{"formula": "rhombohedral Sb", "case": "under uniaxial strain of +1% in the [1-100] direction", "xc": "DFT (r2SCAN)", "Drude plasma energy (mean over directions) [eV]": 2.358, "resistivity times mean free path, ρλ (mean over directions) [10⁻¹⁶ Ω m²]": 84.90}
{"formula": "BGaP2", "sg": "P-4m2, no. 115", "xc": "mBJ", "hole mass (harmonic mean over directions) [m_e]": 0.306}